When orthorhombic Pt4NiAl4Co (Amm2) is calculated with r²SCAN+rVV10 (remark: doubtful: the cell and its end members may not have kept one structure), the Pt4NiAl5–Pt4NiCo5 mixing energy (Cmmm endmembers as reference) is -36.34 meV atom⁻¹.